Computed values

crystal, space group, theory, calculated layer band gap [eV]
InAlS₃, "Cmc2₁, orthorhombic", hybrid DFT (HSE06), 3.13
Ca₃MgBr₈, "R3̄m, rhombohedral", hybrid DFT (HSE06), 5.80
manganese(IV) carbonate, "R3̄, rhombohedral", hybrid DFT (HSE06), 3.24
NaMo₂O₂Cl₆, "C2/m, monoclinic", r2SCAN+U+rVV10, 0.00